Computed values

crystal, space group, system, functional, theoretical bandgap [eV]
beta-Ge3N4, -, +0.5% biaxial strain in the (0001) plane, PBE0@PBE, 4.06
trigonal Mg1 Te2 Zn1, "P3m1, no. 156", "+2% biaxial strain in the (0001) plane, other dimensions held", HSE, 1.94